Simulation summary

Task: estimate the r²SCAN result for P3TeY4 (P6_3/mmc).
Answer: occupation n_4d per Y atom 2.0, occupation n_3p per P atom 4.0, occupied P 3p band center relative to the Fermi level -3.08 eV, occupation n_5s per Te atom 1.7, occupied Te 5s band center relative to the Fermi level -12.29 eV and occupation n_5p per Te atom 4.6

Task: estimate the r²SCAN result for AgBaGaZn2 (Imm2).
Answer: NN Zn–Ga separation 2.61 angstrom, NN Ag–Ga separation 2.66 angstrom and NN Ba–Ag separation 3.43 angstrom